DFT results

Compound; Symmetry; Case; Functional; Remark; Result; observed
trigonal BiGeTe3; P-31m, #162; -; hybrid DFT (HSE06); -; calculated E_gap 0.75 eV; -
tetragonal CdHgAs2P2; P41, #76; (112)-oriented surface; DFT (r2SCAN); may be polar; surface energy γ 0.51 J m-2; -
delafossite ScAgO2; -; temperature: 300; DFT (r2SCAN); -; "phonon thermal conductivity along the c axis at 300 K from r2SCAN Boltzmann transport calculations 28.97 W/(m·K); lattice thermal conductivity enhancement on isotopic purification at 300 K (r2SCAN) 0.6 %"; -
orthorhombic Cd3HgAs2I3; Pbca, #61; temperature: 300; Boltzmann equation in r2SCAN; -; average phonon linewidth-to-frequency ratio at 300 K from the Boltzmann transport equation with r2SCAN 9.23 %; -
BaNiO3; P63cm; -; DFT-LDA; -; calculated E_g (direct) 1.12 eV; -
cubic SrBaO2; Fd-3m, #227; (100)-oriented surface; r2SCAN+rVV10; -; ionisation energy 3.52 eV; -
orthorhombic SnIn2MgN4; Pmn21, #31; (120)-oriented surface; r2SCAN+rVV10; -; surface energy γ 1.77 J m-2; -
Ru2Si; Pnma; -; DFT (r2SCAN); -; total magnetic moment per atom 0.00 μB per atom; -
monoclinic WScO4; C2/m, #12; temperature: 300; DFT (r2SCAN); -; "largest eigenvalue of κ_lat (r2SCAN, phonon BTE, T = 300 K) 21.62 W/(m·K); r2SCAN-BTE orientationally averaged lattice thermal conductivity at 300 K in the isotopically pure limit 14.20 W/(m·K); four-phonon contribution to the total scattering rate of heat-carrying phonons at 300 K (BTE, r2SCAN) 4.1 %; phonon mean free path at 50% cumulative lattice thermal conductivity at 300 K (BTE, r2SCAN) 31.0 nm; κ_ph,a (300 K, r2SCAN BTE) 10.60 W/(m·K); lattice contribution to the thermal conductivity along b at 300 K (Boltzmann transport, r2SCAN meta-GGA) 21.62 W/(m·K)"; -
orthorhombic Sn3InMn8S16; Pmmm, #47; u: 4.0, double counting: fixed, bands: r2scan, kelvin: 600; r2SCAN+DMFT at 600 K with U = 4 eV and a fixed double counting, paramagnetic, with an assumed rate for phonons; -; "DMFT resistivity in the paramagnetic state at 600 K 763 micro-ohm cm; DMFT thermopower in the paramagnetic state at 600 K 39 μV K⁻¹"; -
tetragonal SiSe2; I-4, #82; -; hybrid DFT (HSE06); -; calculated E_gap 3.32 eV; SiSe2 (phase not stated): band gap = 2.4 eV
hexagonal Hf3Sc; P63/mmc, #194; -; DFT (r2SCAN); -; V/N 22.6 Å³ per atom; -
beta-FeP4; -; -; AMSET without the carriers' screening of phonons (r2SCAN's bands fitted to HSE06's, with spin-orbit coupling); -; "relative contribution of polar optical phonons to hole scattering in the pure crystal at 600 K 84 %; ratio of the maximum p-type power factor along the best axis to the worst-axis power factor at the same carrier concentration (AMSET, 600 K) 7.1; p-type PF_max (AMSET, best axis, 600 K) 123.1 μW/(cm K²); electrical conductivity σ computed with AMSET for 10¹⁹ cm⁻³ hole doping at 600 K 71 S/cm; μ_p from AMSET at 600 K and 10¹⁹ holes/cm³ 44 cm2/V·s"; -
monoclinic BONH2; P21/c, #14; -; an optimally tuned hybrid (PBE-based); -; "calculated band gap indirectness (E_dir − E_g) from the optimally tuned hybrid 0.00 eV; tuned percentage of short-range HF exchange 38.8 %; position variance ⟨r²⟩ − ⟨r⟩² of the tuning Wannier function 1.12 Å²"; -
Sc2O2Se; I4/mmm; -; HSEsol; -; ΔE_f -3.17 eV per atom; -
tetragonal ZnAg2SiTe4; I-4, #82; (103)-oriented surface; r2SCAN+rVV10; -; surface energy γ 0.49 J m-2; -